Crystal; Space group; Functional; Bulk modulus B0 [GPa]
Bi2Si3O9; P6_3/m, No. 176; r2SCAN+rVV10; 67
BaRuTeO6; P312, No. 149; r2SCAN; 98
Ba2Pb(AsO4)2; R-3m, No. 166; r2SCAN; 82
perovskite DyVO3; -; r2SCAN; 203
Sc4SeS2; R-3m, No. 166; r2SCAN; 86
YRu2; P63/mmc; PBEsol; 186
Li5Cu2Si2; P-3m1, No. 164; r2SCAN; 48
CaZrSi2O7; C2, No. 5; r2SCAN; 147
Hf3Pd4As4; Pm, No. 6; r2SCAN; 137
Mn2CoB2; Cmmm, No. 65; r2SCAN+rVV10; 224
HoGa; Cmcm, No. 63; r2SCAN; 75
TaSb; P2_13, No. 198; r2SCAN; 153